Simulation summary

## ilmenite-type MgSnO3 [R-3], -0.5% biaxial strain in the (0001) plane
rigid-ion Morse (force field) results
cell volume per atom: 11.4 Å^3/atom

## TaMoW2 [F-43m]
SevenNet-0 (machine-learned potential) results
longitudinal wave velocity of the polycrystalline aggregate: 4.518 km/s
shear sound speed (polycrystalline): 1.604 km/s
elastic Debye temperature θD: 213.0 K

## Ge3C [P3m1]
TPSS results
remark: doubtful: it includes the strain energy of another functional's geometry
formation energy per atom: 0.96 eV per atom

## WMo2 [Fmmm], using the NbMo2 cell parameters
PBEsol results
calculated bandgap energy: 0.00 eV

## Be2Zn3Se2Te3 [R3m]
PBE results
cell volume per atom: 24.5 Å^3/atom

## ZrSnH4 [R-3m]
PBE results
DOS at EF: 0.308 states/eV per atom

## Y6ScAlN8 [C2/m]
PET-OMat-S (machine-learned potential) results
remark: without LO-TO splitting
ω_max(Γ): 589 1/cm

## TaNbC [P3m1], ordered P3m1 structure with 33% unlike-atom pairs
PBEsol results
cell volume per atom: 13.7 Å^3/atom

## HfRh3 [Pm-3m], under biaxial strain of -1.2% in the (001) plane
r2SCAN results
density of states within about 0.2 eV of the Fermi energy: 0.809 states/eV per atom
mean Fermi speed: 4.644 10⁵ m/s
strain energy Es: 4.971 meV/atom
mean in-plane normal stress in the tension-positive convention: -4.542 GPa

## Al3RhN [Pm-3m]
LDA results
density of states within about 0.2 eV of the Fermi energy: 0.277 states/eV per atom
VRH shear modulus G: 56.71 GPa
isotropic Young's modulus in the Voigt–Reuss–Hill (VRH) scheme: 154.5 GPa
stiffness matrix element C11: 231.8 GPa
stiffness matrix element C12: 164.5 GPa
stiffness matrix element C44: 80.48 GPa

## Fe2Co3Ni3 [Pmmm], +2.4% axial strain in the [100] direction
PET-OMat-S (machine-learned potential) results
strain energy Es: 2.367 meV/atom
uniaxial stress σ (positive in tension): 2.964 GPa

## InPS4 [I-4], under biaxial strain of -1.5% in the (100) plane
r2SCAN results
remark: without LO-TO splitting
ω_max(Γ): 553 1/cm